First-principles data

ScHf2N3 (Immm), (150) surface; GGA-PBEsol; work function 2.26 eV